* LaCu [Pm-3m], (110) surface: r²SCAN E_surf 0.80 J m⁻²
* TaC/HfO2/SiO2 stack (t_HfO2 = 1.8 nm, t_SiO2 = 0.7 nm) with 1 cap-plane Ti and 3 oxygen-plane N atoms: VASP (PBE) VT 0.439 V, log10 of the gate leakage current density -4.58 A/cm², effective workfunction 4.64 eV
* TlBiO2(NO3)2 [Pba2]: r2SCAN+rVV10 cell volume per atom 11.8 Å3/atom
* CaRu2B2 (calcium ruthenium boride) [Fddd], (1 0 1) facet: r²SCAN E_surf 1.54 J m⁻²
* Pt2O3F2 [C2/c]: r²SCAN ρ_calc 10.23 g/cm³, formation energy with respect to competing phases 91 meV per atom, cohesive energy 3.92 eV/atom
* MoFeP (molybdenum iron phosphide) [Pnma], (0 1 0) facet: learned potential, on a structure that it relaxed and DFT didn't carbon adatom adsorption energy Ead predicted by an ML potential on its own relaxed structure 1.22 eV, oxygen adatom adsorption energy Ead predicted by an ML potential on its own relaxed structure -1.58 eV, carbon adsorption energy minus oxygen adsorption energy with structures relaxed and evaluated by a machine-learning potential 2.79 eV
* aluminum arsenate [Cmcm]: GGA-PBEsol formation energy from the elements -2.00 eV/atom [experiment: AlAsO4 (P3121): formation enthalpy = -1431.1 kJ/mol, or -2.4721 eV/atom (298.15 K)]
* LaIrSn [P-62m]: GGA-PBE formation energy from the elements -0.80 eV/atom